1. Hg₂Cd₃S₄Se in R3m, +3% isotropic strain within the (0001) plane: PET-OMat-S (machine-learned potential) elastic strain energy 12.98 meV atom⁻¹, average in-plane stress (tensile positive) 2.464 GPa
2. ZrSiC₂ in P6₃mc, -2.25% biaxial strain in (0001), no Poisson relaxation: DFT-PBEsol elastic strain energy 17.08 meV atom⁻¹, average in-plane stress (tensile positive) -9.472 GPa